Calculated properties

| compound | space group | functional | compression modulus [GPa] | measured |
|---|---|---|---|---|
| CdHg₂STe₂ | Imm2, no. 44 | GGA-PBE | 43 | - |
| Hg₂Zn₅SeTe₆ | Imm2, no. 44 | PET-MAD-S 1.6+D3(BJ) (machine-learned potential) | 48 | - |
| hexagonal InN | - | GGA-PBEsol | 135 | bulk modulus = 126 GPa (wurtzite) |
| chalcopyrite SnZnAs₂ | - | WC | 66 | - |